First-principles data

| Crystal | Symmetry | Functional | Remark | Result |
|---|---|---|---|---|
| half-Heusler PbPdZr | - | DFT (PBE) | - | energy of formation -0.52 eV/atom |
| CuCr<sub>2</sub>O<sub>12</sub>S<sub>2</sub> | P2<sub>1</sub>/c, No. 14 | r2SCAN meta-GGA | the magnetic order is undecided | net moment 0.00 μB/atom |
| VTi<sub>4</sub>Si<sub>3</sub> | I4/mcm, No. 140 | r2SCAN meta-GGA | - | energy of formation -0.78 eV/atom |
| FeCu<sub>2</sub>S<sub>6</sub> | Pnnm, No. 58 | DFT (PBE) | - | shear modulus 38 GPa; Young's modulus 101 GPa |
| Cs2P4S11 | C2 | DD-r²SCANH with spin-orbit coupling | - | excess of the least direct gap over the band gap by DD-r2SCANH 0.11 eV |
| Re<sub>3</sub>Se<sub>4</sub>Cl | P-1, No. 2 | DFT (PBE) | - | volume 25.1 Å³/atom |
| Gd2Mg2Ru | I4/mmm | r2SCAN meta-GGA | - | volume 24.2 Å³/atom |
| VCsBr<sub>4</sub> | P4/mbm, No. 127 | r²SCAN+U+rVV10 | - | volume 33.4 Å³/atom |
| CuRb<sub>2</sub>F<sub>4</sub> | P2<sub>1</sub>/c, No. 14 | r²SCAN+rVV10 | - | net moment 0.14 μB/atom |
| MnFe2F6 | P42/mnm | r²SCAN+U | - | largest atomic moment 4.22 μB; magnetisation 0.00 T; lead of parallel spins over the best other order -21 meV per magnetic atom |
| NiTi<sub>2</sub> | I4/mmm, No. 139 | r2SCAN meta-GGA | - | net moment 0.00 μB/atom |
| TlInP2 | P-421m | r²SCAN+rVV10 | - | net moment 0.00 μB/atom |